crystal & space group & method & result \\
\hline
europium platinum hydride EuPt2H6 & No. 123 & r²SCAN & permittivity at 633 nm (ε1) -14; permittivity at 633 nm (ε2) 4.7 \\
barium ruthenium fluoride BaRuF6 & No. 2 & r²SCAN & Curie Weiss temperature 1.3 K \\
triclinic Chevrel phase EuMo6S8 & - & r²SCAN & electrons per atom (filled shells, Eu 5d) 1.4; electrons per atom (filled shells, Eu 4f) 6.7; band centre from the Fermi level (filled shells, Eu 4f) -0.50 eV; electrons per atom (filled shells, Mo 4d) 5.1; band centre from the Fermi level (filled shells, Mo 4d) -2.63 eV; electrons per atom (filled shells, S 3p) 4.5 \\
lithium chromium vanadium oxide LiCr2VO6 & No. 146 & r2SCAN+U & energy of formation -2.35 eV/atom \\